Calculated properties

crystal; symmetry; functional; lattice constant a [Å]; lattice constant b [Å]; lattice constant c [Å]; density [g/cm³]; mean distance to the nearest neighbour [Å]; shortest distance from Se to its first shell of neighbours [Å]
Zr3Se2S4; P-1; r2SCAN+D3(BJ); 6.420; 6.420; 7.011; 4.347; 2.588; 2.687